Computed values

With GGA-PBE, we obtain for SiGe in No. 186 (remark: doubtful: it includes the strain energy of another functional's geometry) a ΔE_f of 0.04 eV/atom.

With PET-OMat-S+D3(BJ) (machine-learned potential), we obtain for a two-dimensional structure of Sc2BiSbSe4Te2 in No. 8 (1 monolayer) a ΔE_f of -0.85 eV/atom.

With GGA-PBEsol, we obtain for CaSn3S4 in Pm-3m a ΔE_f of -0.91 eV/atom.

With TPSS, we obtain for Y4Ti3SnO14 in No. 166 a ΔE_f of -3.23 eV/atom.

With DFT-LDA, we obtain for a two-dimensional structure of Cr2Cl3Br3 in No. 146 (1 monolayer) (remark: doubtful: it includes the strain energy of another functional's geometry) a ΔE_f of -1.15 eV/atom.

With DFT-LDA, we obtain for Fe2AsI in No. 99 (remark: doubtful: it includes the strain energy of another functional's geometry) a ΔE_f of 0.05 eV/atom.

With PBE+D3(BJ), we obtain for InGaSe2 in No. 12 a ΔE_f of -0.47 eV/atom.

With PBEsol+D3, we obtain for InGa2AlP3Sb in Pm (remark: doubtful: it includes the strain energy of another functional's geometry) a ΔE_f of -0.26 eV/atom.

With GGA-PBEsol, we obtain for KRbHg7 in No. 156 a ΔE_f of -0.22 eV/atom.

Calculations on cubic LiI with PBEsol+D3(BJ) yield a ΔE_f of -1.57 eV/atom. In experiments on it, the formation enthalpy is -64.8 kcal/mol, or -1.41 eV/atom (single crystal, 298 K).

With SevenNet-0+D3(BJ) (machine-learned potential), we obtain for Li4GeO4 in Cmcm a ΔE_f of -2.11 eV/atom.

With GGA-PBE, we obtain for K2Na5AgSe4 in No. 8 a ΔE_f of -0.94 eV/atom.